DFT results

RPA@PBEsol predicts that Zr3VN4 in Pm-3m (remark: not the ground state; doubtful: it includes the strain energy of another functional's geometry) has an energy of mixing ΔE_mix (reference states: ZrN and VN, both in space group Fm-3m) of 45.40 meV/atom.
PET-OMat-S (machine-learned potential) gives ZrVN2 in No. 123 an energy of mixing ΔE_mix (reference states: ZrN and VN, both in space group Fm-3m) of 107.0 meV/atom.